[DFT (r2SCAN)] Al2BP2As [P3m1], +0.5% biaxial strain in the (0001) plane: lattice constant a = 3.729 Å, lattice constant c = 9.198 Å, density = 3.023 g/cm³, mean distance to the nearest neighbour = 2.193 Å, shortest distance from B to its first shell of neighbours = 1.969 Å, longest distance from B to its first shell of neighbours = 1.969 Å
[DFT-PBEsol] Ca2Fe2Ge2C [C2/m]: elastic Debye temperature = 437.6 K
[DFT-PBEsol] Sn2Ge3C5Si2 [P1]: density of states within about 0.4 eV of the Fermi level = 0.035 states/eV per atom
[MACE-MPA-0 (machine-learned potential)] V2Al [I4/mmm]: formation energy = -0.20 eV/atom
[DFT (LDA)] InYAuAg [F-43m] (remark: doubtful): mean Fermi velocity = 7.765 10⁵ m/s
[HSE12s+SOC] Tl2PBi [I-42d], on the lattice of In2PBi: calculated band gap = 0.00 eV
[DFT-PBEsol] L21 Co2FeAl, [001] axis strained by -3.6%, remaining dimensions unchanged (remark: without LO-TO splitting): highest zone-center phonon frequency = 388 cm-1
[hybrid DFT (HSE06)] CaPt3P [I4mm]: formation energy = -0.98 eV/atom